RbAu(SO4)2 (space group P-1, No. 2), at 300 K by r2SCAN → phonon thermal diffusivity 0.69 mm²/s, heat-capacity-weighted anharmonic linewidth (% of frequency) 2.7
MnP2O6 (space group C2/c, No. 15), at 300 K by r²SCAN+U → phonon thermal diffusivity 0.56 mm²/s, heat-capacity-weighted anharmonic linewidth (% of frequency) 3.3